Calculated properties

We ran r²SCAN on HgGeS (space group P2_1/m, no. 11) and found that its shear elastic modulus is 6 GPa and its E-modulus is 16 GPa.

When As2P2S7 (space group P2_1/c, no. 14) is calculated with r2SCAN+rVV10, the shear elastic modulus is 6 GPa and the E-modulus is 16 GPa.

When Ho2Mn2Co15 (space group R-3m, no. 166) is calculated with r²SCAN, the shear elastic modulus is 65 GPa and the E-modulus is 171 GPa.

We ran r2SCAN+rVV10 on K3TeCl (space group P2_1/m, no. 11) and found that its shear elastic modulus is 7 GPa and its E-modulus is 19 GPa.

When CuSn15Te16 (space group R3m, no. 160) is calculated with r2SCAN+rVV10, the shear elastic modulus is 19 GPa and the E-modulus is 49 GPa.

We ran r²SCAN on Zn2Mn2Nb2O9 (space group P-3c1) and found that its shear elastic modulus is 52 GPa and its E-modulus is 139 GPa.

When Sc2TiN3 (space group I4/mmm, no. 139) is calculated with r2SCAN+rVV10, the shear elastic modulus is 187 GPa and the E-modulus is 446 GPa.

When stannite-type CuZn2InSe4 is calculated with r2SCAN+rVV10, the shear elastic modulus is 26 GPa and the E-modulus is 69 GPa.